{"formula": "a regular Si-N bond near the interface of Si3N4 on the polar faces of GaN", "case": "1.1 Å into the amorphous Si3N4 from interface 2, the N face, (000-1), of GaN against Si3N4, total charge 0, reaction: Si-N + H2 → Si-H + H-N", "xc": "HISS + transition-state theory with a kT/h prefactor", "remark": "one path at one site in one model; the bonds that change differ from those named; not checked against measurements", "log10 of the zero-point-corrected forward rate per second (at 125 °C)": -17.5, "log10 of the zero-point-corrected forward rate per second (at 400 °C)": -4.9, "log10 of the zero-point-corrected reverse rate per second (at 125 °C)": -17.4, "log10 of the zero-point-corrected reverse rate per second (at 400 °C)": -4.8}
{"formula": "α-cristobalite SiO2(101) with 4.9 single silanols per nm²", "case": "reaction O-Hf(C5H5)(NMe2)2* + OH → O-Hf(C5H5)(NMe2)(OH)* + NMe2 (ligand's substitution by a radical; following O-H* + HfCp(NMe2)3 → O-Hf(C5H5)(NMe2)2* + HNMe2; the grafted Hf is bonded to one O of the surface), 1.63 nm² cell", "xc": "rev-vdW-DF2//r2SCAN+rVV10", "remark": "not checked against measurements", "reaction energy (from the separated reactants to the separated products) [eV]": -1.77}
{"formula": "Ir_Ru substitutional defect in amorphous Ru50Ti50", "case": "sample mean, one value per site", "xc": "RPBE on r2SCAN geometries", "remark": "not checked against measurements; a learned potential made the glass", "substitution energy (against bulk Ir and bulk Ru) [eV]": -0.63}
{"formula": "dissociative electron ionization of gaseous Ru(allyl) to Ru⁺, an allyl radical and 2 electrons", "xc": "B2GP-PLYP-D3(BJ)//ωB97X-D3(BJ)", "remark": "not checked against measurements; an atom's spin-orbit lowering may be too small", "thermochemical threshold energy at 0 K [eV]": 10.03}
{"formula": "nitrided SiO2 on the (0001) and (000-1) faces of 4H-SiC", "case": "Si atom (bonded to 2 O at 1.65 to 1.67 Å, 1 N at 1.77 Å and 1 Si at 2.32 Å; 1.5 Å from the defect's centre; 2.4 Å into the amorphous SiO2 from the interface at the Si face (0001) of 4H-SiC) at an O vacancy (charge 0; 3.0 Å into the amorphous SiO2 from the interface at the Si face (0001) of 4H-SiC) in a stack", "xc": "PBEsol ΔSCF on HSE06 geometries", "remark": "atoms' shifts narrowly missed their lab check; one small model of the interface; the frozen core made Si's shifts 12% too large in test molecules; includes this model's interface dipole", "core-level Si 2p binding-energy shift (relative to the mean line inside the 4H-SiC without the defect) [eV]": 1.15, "initial-state part of the Si 2p shift (relative to the mean line inside the 4H-SiC without the defect) [eV]": 0.49, "final-state (screening) part of the Si 2p shift (relative to the mean line inside the 4H-SiC without the defect) [eV]": 0.66}
{"formula": "wurtzite CoO(0001) with 5.7 bridging OH per nm² (a model of cobalt's native oxide)", "case": "reaction O-H* + hexyne → O-(hexyne·H)* (hexyne = 3-hexyne), 1.40 nm² cell, gas at 10 Pa", "xc": "transition-state theory on rev-vdW-DF2//r2SCAN+rVV10", "remark": "this method missed its lab check on sticking probabilities; a lower path may exist; this method nearly closes the oxide's gap", "Arrhenius activation energy of the reaction from the adsorbed state (250 °C) [eV]": 0.23, "log10 of the rate constant of the reaction from the adsorbed state in s⁻¹ (250 °C)": 8.8, "log10 of the reverse rate constant in s⁻¹ (250 °C)": -1.8, "log10 of the reaction probability per collision (250 °C)": -3.7}
{"formula": "N_O in amorphous In-Ga-Zn-O (In:Ga:Zn = 3:1:2)", "case": "total charge 0, r(N–In) = 2.08 Å, 2.09 Å, 2.12 Å", "xc": "DFT-r2SCAN", "remark": "a learned potential made the glass", "Bader charge of that N [e]": -1.08}
{"formula": "two-atom system of uncharged C and As in free space", "case": "lowest-energy electronic solution found, vs. two non-interacting atoms", "xc": "scalar-relativistic LDA", "remark": "not checked against measurements", "interaction energy (0.9 Å apart) [eV]": 50.16, "interaction energy (1 Å apart) [eV]": 28.32, "interaction energy (1.1 Å apart) [eV]": 14.07, "interaction energy (1.2 Å apart) [eV]": 5.052, "interaction energy (1.3 Å apart) [eV]": -0.431, "interaction energy (1.4 Å apart) [eV]": -3.570}
{"formula": "two-atom system of uncharged Hf and Pb in free space", "case": "lowest-lying state found, unrestricted orbitals", "xc": "scalar-relativistic ωB97M-V", "remark": "unlike r2SCAN's", "net number of unpaired spins (1.2 Å apart)": 2, "net number of unpaired spins (1.5 Å apart)": 0.00}
{"formula": "reaction Ir(acac)(CO)2(g) + 19/4 O2(g) → Ir(s) + 3 CO2(g) + 4 CO(g) + 7/2 H2O(g)", "case": "acac: acetylacetonate", "xc": "RPBE//rev-vdW-DF2", "remark": "this method missed its lab check, putting depositions too far uphill", "electronic reaction energy [eV]": -15.87, "reaction free energy with each gas at 1 bar (200 °C) [eV]": -19.33, "reaction free energy with each gas at 1 bar (300 °C) [eV]": -20.01, "reaction free energy with each gas at 1 bar (400 °C) [eV]": -20.68}
{"formula": "the reaction Sc(Me-amd)3* → Sc(CH3NC(CH3)NCH2)(Me-amd)2* + H* on Al/Sc-terminated Al3Sc(111)", "case": "Me-amd: N,N'-dimethylacetamidinate", "xc": "RPBE//rev-vdW-DF2", "remark": "this method puts whole depositions too far uphill", "reaction energy (each species adsorbed separately) [eV]": 0.09}
{"formula": "electron-induced heterolytic cleavage POBr2 → PBr2⁺ + O⁻ in the gas phase", "xc": "r2SCAN-D4//ωB97X-D3(BJ)", "remark": "not checked against measurements", "thermochemical threshold energy at 0 K [eV]": 12.00}
{"formula": "F⁻ pathway for Si–O cleavage of the SiO_xN_y model cluster Si(NH2)3-OSiH3 in water", "case": "1 M etchant, 3 more waters treated explicitly, associative channel", "xc": "B3LYP-D4/C-PCM", "remark": "this method missed its lab check", "Gibbs energy rise at 25 °C (between the two points that set ωB97M-V's barrier) [kJ/mol]": 82.4}
{"formula": "amorphous Al2O3 with 7.2 OH per nm²", "case": "reaction O-H* + ZnEt2 → O-ZnEt* + C2H6 (ZnEt2 = diethylzinc), 1.11 nm² cell, gas at 10 Pa", "xc": "transition-state theory on ωB97M-V//r2SCAN+rVV10", "remark": "not checked against measurements; one patch of a glass that a learned potential made; the slab has a lower form", "Arrhenius activation energy of desorption of the gaseous product (250 °C) [eV]": 0.23, "log10 of the rate constant of desorption of the gaseous product in s⁻¹ (250 °C)": 12.7}
{"formula": "interstitial O in non-crystalline In-Ga oxide of metal ratio In:Ga = 1:2", "case": "at a site where it relaxes in charge state 0 to a peroxide ion, with O–Ga bonds of 1.90 and 2.05 Å on one O and 1.97 and 2.01 Å on the other", "xc": "HISS", "remark": "a learned potential made the glass; not checked against measurements, and a related check on crystals missed; one site in one model; includes a lasting rearrangement of the glass", "transition level below conduction band (0/-2) [eV]": 1.90, "transition level above valence band (0/-2) [eV]": 2.11}
{"formula": "interstitial O2 molecule in a-GaZnO with Ga:Zn = 2:1", "case": "site next to a void, relaxing at q = 0 to triplet O2 with no O–metal bonds, Fermi level at the CBM, referenced to gas-phase O2", "xc": "HSE06 (relaxed in HSE06)", "remark": "a learned potential made the glass; not checked against measurements, and a related check on crystals missed; without dispersion; one site in one model", "formation energy (charge 0) [eV]": 0.40, "formation energy (charge -1) [eV]": -0.15, "formation energy (charge -2) [eV]": -0.87}